With r2SCAN, we obtain for a carbon atom occupying a boron lattice site (3-fold site) in TaMn₂B₄ in #71 (1/20 substitution) (remark: doubtful) a substitution energy of 2.22 eV.
Calculations on Co substituting for Pt (site 3 of 5) in Mg3CrPt12 in P4/mmm (1 in 24) with r2SCAN (remark: doubtful: the cell isn't fully relaxed) yield a substitution energy of 0.70 eV.
Calculations on a mercury atom occupying a gallium lattice site in Cr₂GaC MAX phase (1/8 substitution) with MACE-MPA-0 (machine-learned potential) yield a substitution energy of 1.32 eV.
With r2SCAN+D3(BJ), we obtain for Mo substituting for Ag in AgAlTe2 in I-42d (1 in 8) a substitution energy of 2.79 eV.